compound; space group; method; formation energy [eV/atom]
tetragonal Ga2NiSb3; P4/mmm, no. 123; r²SCAN+rVV10; 0.09